Simulation summary

crystal  symmetry  case  theory  remark  result
Nd2CdO2Se2  P4_2/nmc, tetragonal  -  r2SCAN+rVV10  -  volume 21.2 Å³/atom
PdSn2  I41/acd  -  G0W0@r2SCAN  -  lifetime of electrons at 2 eV by G0W0 11.9 fs; inelastic mean free path of electrons at 2 eV by G0W0 9.6 nm; inelastic mean free path of electrons at 5 eV by G0W0 1.8 nm; lifetime of holes at 2 eV by G0W0 16.4 fs; inelastic mean free path of holes at 2 eV by G0W0 6.2 nm
Sr6ScAl(BO3)6  R-3  -  r2SCANh  -  electronic permittivity 2.99; lowest optical vibration at Γ 106 cm⁻¹; highest vibration at Γ, with the longitudinal shift 1378 cm⁻¹
xenotime-type holmium arsenate  -  -  HSE06 hybrid DFT  4f levels left out  calculated least direct gap 6.07 eV
ordered Mg0.2Zn0.8O  Cmc2_1, orthorhombic  (530) surface  r2SCAN meta-GGA  -  surface energy 1.24 J/m2
alpha-BaHf(PO4)2  -  -  HSE06 hybrid DFT  -  net moment 0.00 μB/atom
K3AsSe3  P2_13, cubic  -  r2SCAN+rVV10  -  bulk modulus 17 GPa
Sn2Te3  Pnma, orthorhombic  -  HSE06+D3  -  energy of formation -0.20 eV/atom